Calculated properties

| Compound | Symmetry | Method | Result |
|---|---|---|---|
| Hg2SO4 | C2/c | r2SCAN+D4 | calculated least direct gap 3.25 eV |
| LuInGa2O6 | Ibca | r²SCAN | density 7.48 g/cm³; energy above competing phases 35 meV/atom; cohesive energy 5.41 eV/atom |